Computed values

Q: What does r²SCAN give for InAlP2, P-4m2 phase, with 3.12% of P replaced by S (6.8 × 10^20 cm^-3) (ordered alloy, neutral dopants in a periodic supercell, undoped r2SCAN lattice parameters) (remark: not checked against measurements)?
A: The spin–orbit coupling (SOC) contribution to the Fermi level position above the conduction band bottom for rigid-band filling of the pure host to the same electron density is 0.024 eV.

Q: What does ωB97M-V//ωB97X-D3(BJ) give for the gas-phase dissociation Sc(NHMe)3⁺ → Sc(NHMe)2⁺ + NHMe (remark: not checked against measurements)?
A: The E_diss at 0 K is 1.90 eV.

Q: What does r2SCAN+rVV10 give for the etch step (*O)SiF3 + HCl(g) → *OH + SiClF3(g) (HCl breaking the last Si-O back bond; once the site has reacted with 2 HF; the site also has a dative bond to *NH2) on amorphous Si2N2O with surface concentrations [NH2] = 1.7 nm⁻², [OH] = 3.4 nm⁻² and [NH] = 3.4 nm⁻² (at the Si that loses its 1.77 Å bond, starting from F at 1.64, 1.64, 1.67 Å, N at 1.75 Å and O at 1.77 Å, 1.18 nm² surface cell) (remark: not checked against measurements; includes a rearrangement after desorption; its edge-sharing tetrahedra may be unusually reactive; one patch of a glass that a learned potential made; one site of one small amorphous model; the by-product is still bonded; the reference surface relaxed to a lower form; the surface is metastable, as it has a lower form)?
A: The E_des of the gaseous product is -0.13 eV.

Q: What does r2SCAN-D4/SMD//B3LYP-D4 with 12 explicit outer waters give for the aqueous equilibrium [Y(NH2OH)(H2O)7]³⁺ ⇌ [Y(NH2O)(H2O)6]²⁺ + H2O + H⁺ (ligand, in any protonation state: hydroxylamine) (remark: the same calculation in ωB97M-V/SMD missed its lab check; the method's mean absolute error on like measurements is 2.6 log units)?
A: The pKa (25 °C) is 5.7.

Q: What does LAK ΔSCF on r2SCAN geometries give for a Zn atom (neighbours O at 1.93, 2.02 and 2.08 Å; H at 1.73 Å; nearest metal In at 3.09 Å; 1.73 Å from the defect) at an O vacancy holding one H (charge +1; as H on metal; the missing O was bonded to 2 In and 2 Zn; nearest metals Zn at 1.9 Å, In at 2.2 Å, In at 2.3 Å, Zn at 2.7 Å and In at 3.8 Å) in amorphous In-Zn mixed oxide with a molar In-to-Zn ratio of 5:1 (remark: not checked against measurements; a learned potential made the glass; without the cell's charged background, about 0.2 eV higher per unit of positive charge)?
A: The core-electron binding energy shift ΔCEBE of Zn 2p from the Zn mean in the defect-free film is 0.31 eV.

Task: estimate the optB86b-vdW on r2SCAN geometries result for a W-on-Ru substitution (WRu) in ruthenium monosilicide (RuSi) [#221] (remark: not checked against measurements; may not be converged with the cell's size).
Answer: W impurity formation energy, referenced to bulk W and bulk Ru 1.35 eV

Q: What does RPBE on r2SCAN geometries give for P_Cu in a-Cu50Zr50 (mean across local environments, one per site) (remark: not checked against measurements; a learned potential made the glass; only 1 site gave a value; sites were chosen for an easy hop of the host's atom)?
A: The energy gained on bringing a Cu vacancy from far away to a neighbouring site is -0.05 eV and the vacancy exchange barrier with a neighboring Cu vacancy is 0.41 eV.

Q: What does r2SCAN + Landauer transport give for the Mn-decorated Σ9 [1-10] (221) symmetrical tilt GB in CsCl-type NiAl (Mn on Ni sites) (areal solute density 1.35 atoms/nm²) (remark: this method missed its lab check on pure metals' clean boundaries; a lower structure may exist; what a magnetic solute adds depends strongly on the functional; may not be converged)?
A: The change in specific resistance relative to the clean grain boundary is -0.020 fΩ m², the specific resistance (resistance × area) is 1.09 fΩ m², the mean electron reflection probability is 53.7 % and the specific Landauer conductance (per unit area) is 0.4909 ×10¹⁵ S/m².

Task: estimate the PBEsol on HSE06 geometries result for an Ir interstitial defect (Ir_i) in hexagonal gallium nitride (charge 0, spin 1/2, about Cs symmetry, nucleus: Ga with 4 N at 1.91 to 1.96 Å, 4.28 Å from the atom with the most spin).
Answer: ⁶⁹Ga quadrupolar coupling constant CQ 3.72 MHz and atomic spin population (Voronoi partitioning) 0.001 electrons

Q: What does PBE0-D3(BJ) on r2SCAN+rVV10 geometries give for the reaction Ge-S + NH3 → Ge-NH2 + H-S of one molecule with one Ge-S bond in GeS2 with an amorphous structure (attack on Ge bonded to 2 S, cleaving one 2.42 Å bond to S that bridges 2 Ge at 89°, site chosen for low product energy) (remark: not checked against measurements; a learned potential made the glass; includes a lasting rearrangement of the glass)?
A: The energy of the molecular precursor state relative to the gas-phase molecule plus the empty glass is -0.56 eV.

Q: What does r²SCAN give for an In atom (bonded to 6 O; to 5 O without the defect; 3.14 Å from the defect) at an O vacancy (charge +2; the missing O was bonded to 2 In and 1 Ga; nearest metals In at 2.1 Å, Ga at 2.2 Å, In at 2.5 Å, In at 2.9 Å and In at 3.1 Å) in amorphous In-Ga mixed oxide with a molar In-to-Ga ratio of 1:2 (remark: such values missed their lab check, which had only other elements; a learned potential made the glass; includes a lasting rearrangement of the glass)?
A: The indium-115 quadrupolar coupling C_Q is 164 MHz and the asymmetry ηQ of the quadrupole coupling tensor is 0.56.

Task: estimate the r2SCAN ΔSCF on r2SCAN+rVV10 geometries result for a Xe atom (no bond to the surface) of reacted XeF2 (split into Xe (with no bond to the surface) and 2 × F (on Hf)) on aminated monoclinic HfO2(001), with 3.8 bridging NH2 and 3.8 bridging OH per nm² (coverage 0.95 per nm²) (remark: its lab check passed, but had no case like this; the surface is metastable, as it has a lower form; other products may be lower).
Answer: Xe 3d5/2 core ionization energy (relative to the vacuum level of the surface with no adsorbate, calibrated using one experimental peak) 674.96 eV

Q: What does r2SCAN+rVV10 give for a surface Ir atom (bonded to 9 Ir, and to Cl and Mo of the adsorbate; 1.1 Å below the adsorbate-free surface's top heavy atom) beside reacted MoCl5 (split into Cl4Mo (on Ir and O) and Cl (on Ir)) on 0.25 ML O(fcc)/Ir(111)-(2×2) (adsorbed at an areal density of 0.98/nm²) (remark: other products may be lower)?
A: The shortest Ir-Ir bond distance is 2.71 Å, the upper end of the Ir–Ir bond-length range is 2.81 Å, the interatomic distance of the Ir-Cl bond (substrate to adsorbate) is 2.40 Å and the interatomic distance of the Ir-Mo bond (substrate to adsorbate) is 2.94 Å.

Task: estimate the transition-state theory with Eckart tunneling on ωB97M-V//ωB97X-D3(BJ) result for the gas-phase ligand exchange Ta(CH3)3Cl2 + GeH4 → TaH(CH3)3Cl + GeH3Cl (remark: not checked against measurements).
Answer: common logarithm of the high-pressure limiting rate coefficient in cm³ molecule⁻¹ s⁻¹ at 100 °C -32.5, common logarithm of the high-pressure limiting rate coefficient in cm³ molecule⁻¹ s⁻¹ at 200 °C -28.4, common logarithm of the high-pressure limiting rate coefficient in cm³ molecule⁻¹ s⁻¹ at 300 °C -25.7 and common logarithm of the high-pressure limiting rate coefficient in cm³ molecule⁻¹ s⁻¹ at 400 °C -23.8

Q: What does r2SCAN with semicore states give for an In atom (bonded to 6 O at 2.09 to 2.37 Å) (the lower in coupling of 2 such) in amorphous In2O3 (defect-free, quenched sample 7) (remark: such values missed their lab check, which had only other elements; a learned potential made the glass)?
A: The indium-115 quadrupolar coupling C_Q is -266 MHz.

Q: What does r²SCAN give for a Zn atom (bonded to 4 O; 3.75 Å from the defect) at interstitial H (charge -1; as H on metal; nearest metals Zn at 1.8 Å, Zn at 1.8 Å, Zn at 2.6 Å, Zn at 2.8 Å and Zn at 2.8 Å) in amorphous Ga-Zn mixed oxide with a molar Ga-to-Zn ratio of 1:5 (remark: not checked against measurements; a learned potential made the glass; usually not the lowest form at this charge; without the cell's charged background, about 0.2 eV higher per unit of positive charge; with the core hole its sign may differ)?
A: The initial-state zinc 1s core-electron binding energy minus its mean value in the film without defects is -0.26 eV and the ΔEB(Zn 1s, initial state) with respect to the same site in the defect-free cell is 0.01 eV.